{"compound": "Br1 In4 S5", "system": "isolated sheet, two widely spaced dopants", "method": "GGA-PBEsol", "remark": "doubtful", "valence band maximum below the vacuum level [eV]": 4.57}
{"compound": "Re1 S3 Se3 W2", "space_group": "Cm", "system": "isolated sheet, 1L", "method": "HSE06+D3(BJ)", "calculated band gap [eV]": 0.00}
{"compound": "Pt5 Ti1 V4", "space_group": "P4/mmm", "system": "(110) face, 3.8 Å thick", "method": "HSE", "remark": "doubtful: it includes the strain energy of another functional's geometry", "γ_surf [J/m2]": 2.52}
{"compound": "Ni2 Si3 Ti1", "space_group": "I4/mmm", "system": "(101) face, 7.3 Å thick", "method": "r2SCAN+rVV10", "calculated band gap [eV]": 0.00}
{"compound": "HfAuAl", "space_group": "P-6m2", "system": "neutral Au vacancy, 36-atom cell, from the pure elements", "method": "WC", "remark": "doubtful: it includes the strain energy of another functional's geometry", "formation enthalpy [eV]": 2.73}
{"compound": "Ag1 Au1 Cu1 Mg3 Y3", "space_group": "P3", "system": "neutral gold on the yttrium site (Au_Y), calculated in a cell of 27 atoms", "method": "HSE", "average DOS within approximately ±0.4 eV of the Fermi level [states/eV per atom]": 0.616}
{"compound": "LaPd4Sn2", "space_group": "I4/mcm", "method": "r²SCAN", "average DOS within approximately ±0.4 eV of the Fermi level [states/eV per atom]": 0.465}
{"compound": "trirutile WV2O6", "system": "substitutional tantalum on the tungsten site (Ta_W), site fraction 1/4", "method": "BLYP", "remark": "doubtful: it includes the strain energy of another functional's geometry", "ΔE_sub [eV]": -2.63}
{"compound": "Nb1 Sn1 Ti2", "space_group": "Fm-3m", "system": "neutral titanium on the tin site (Ti_Sn), relative to the pure elements, supercell of 32 atoms", "method": "PET-MAD-S 1.6 (machine-learned potential)", "formation enthalpy [eV]": 1.36}
{"compound": "H3 Ho1 O3", "space_group": "P63/m", "system": "(0001) face, 3.5 Å thick", "method": "mTASK", "largest atomic spin magnetic moment [μB]": 3.909}
{"compound": "Co1 Ir1 Si1 Ti1", "space_group": "F-43m", "method": "LDA", "remark": "not the ground state", "magnetization M [μB/atom]": 0.47}
{"compound": "Zr2RhPt3Si4", "space_group": "P-4m2", "system": "Sc substituting for Zr, 1 in 8", "method": "r²SCAN", "average DOS within approximately ±0.4 eV of the Fermi level [states/eV per atom]": 0.240}
{"compound": "tetragonal Rh2CoSb", "method": "r²SCAN", "cell volume per atom [Å^3/atom]": 14.6}
{"compound": "TaV3Mo4", "space_group": "Pmmm", "system": "W substituting for V (site 1 of 2), 1 in 12", "method": "HSE", "remark": "doubtful: it includes the strain energy of another functional's geometry", "ΔE_sub [eV]": 0.00}
{"compound": "K1 Rb3 Sn2 Zn2", "space_group": "Pm", "method": "HSE", "mean separation ⟨d⟩ between tin and its 2 closest neighbors [Å]": 2.612}
{"compound": "Al1 Co2 Zr2", "space_group": "Immm", "method": "r²SCAN", "heat of formation [eV atom⁻¹]": -0.40}
{"compound": "In2 N3 Sc1", "space_group": "P3m1", "system": "(11-20) face, 5.2 Å thick", "method": "GGA-PBEsol", "valence band maximum below the vacuum level [eV]": 4.56}
{"compound": "Hf2 Sc1 Zn9", "system": "(100)-oriented film, about 8 Å thick, orientation given in the ordered crystal's axes, with silver in place of the outermost zinc", "method": "HSE", "work function [eV]": 4.11}
{"compound": "Sr5N2S2", "space_group": "C2/m", "system": "(100) surface, 11.3 Å film", "method": "HISS", "electron affinity χ [eV]": 1.71}
{"compound": "Au2 Sn3", "space_group": "R-3c", "system": "(10-11) face, 8.8 Å thick", "method": "HSE", "work function [eV]": 4.33}
{"compound": "Al1 Au2 La2", "space_group": "P4/mbm", "system": "(100) face, 11.8 Å thick", "method": "optB88-vdW", "average DOS within approximately ±0.2 eV of the Fermi level [states/eV per atom]": 0.719}
{"compound": "Hf2Zr2S5Te3", "space_group": "Pm", "system": "sheet, 2 layers", "method": "HSE06+D3(BJ)", "average DOS within approximately ±0.2 eV of the Fermi level [states/eV per atom]": 0.082}
{"compound": "Al7 Co1 Ni3 Rh3", "space_group": "P1", "system": "neutral nickel on the aluminum site (Ni_Al) (site 4 of 7), relative to the pure elements, supercell of 28 atoms", "method": "AM05", "remark": "doubtful: it includes the strain energy of another functional's geometry", "formation enthalpy [eV]": 1.46}
{"compound": "Ti1 Zn3 Zr2", "space_group": "P4/mmm", "system": "(101) face, 12.2 Å thick", "method": "vdW-DF3-opt1", "remark": "doubtful: it includes the strain energy of another functional's geometry", "γ_surf [J/m2]": 2.12}
{"compound": "Co1 Ni1 Ru2", "space_group": "R-3m", "method": "MACE-MPA-0 (machine-learned potential)", "C44 [GPa]": 120.1, "Poisson's ratio (Voigt–Reuss–Hill average)": 0.276, "longitudinal sound velocity v_l (polycrystalline) [km s⁻¹]": 6.269, "v_t (polycrystal) [km s⁻¹]": 3.488, "Debye characteristic temperature from elastic data [K]": 497.2}
{"compound": "Bi3 S2 Sb3 Se4 Te3", "space_group": "P1", "method": "HSE06+D3", "mean separation ⟨d⟩ between antimony and its 6 closest neighbors [Å]": 2.942}
{"compound": "Al1 Ni1 Rh1 Y2", "space_group": "Imm2", "system": "(100) face, 8.2 Å thick", "method": "LDA", "remark": "doubtful: it includes the strain energy of another functional's geometry", "γ_surf [J/m2]": 1.63}
{"compound": "NiSeS", "space_group": "P213", "system": "(001) surface, 5.7 Å film", "method": "r2SCAN+rVV10", "electron affinity χ [eV]": 5.17}
{"compound": "In1 Sc1 Te2", "space_group": "R3m", "system": "neutral hydrogen interstitial (H_i), calculated in a cell of 28 atoms", "method": "r2SCAN+SOC", "average DOS within approximately ±0.4 eV of the Fermi level [states/eV per atom]": 0.114}
{"compound": "As1 Hg1 Pd5", "space_group": "P4/mmm", "system": "neutral mercury self-interstitial (Hg_i), calculated in a cell of 28 atoms", "method": "r2SCAN+D3(BJ)-ATM", "average DOS within approximately ±0.4 eV of the Fermi level [states/eV per atom]": 0.292}
{"compound": "Co1 Ga2 Zr1", "space_group": "Cmcm", "system": "(001) face, 9.5 Å thick", "method": "r2SCAN+rVV10", "work function [eV]": 4.36}
{"compound": "MoIr3", "space_group": "P63/mmc", "method": "r2SCAN+SOC", "average DOS within approximately ±0.4 eV of the Fermi level [states/eV per atom]": 0.615}